{"compound": "Cu3GaTiSe4", "space_group": "P-43m", "method": "r2SCAN meta-GGA", "crystallographic density Dx [g/cm³]": 5.06, "E_compound − E_competing phases [meV per atom]": 172, "cohesive energy per atom [eV/atom]": 3.77}
{"compound": "InAlS3", "space_group": "R-3", "method": "r²SCANh", "computed smallest valence-to-conduction band separation at the same k-point [eV]": 2.91, "crystallographic density Dx [g/cm³]": 4.05}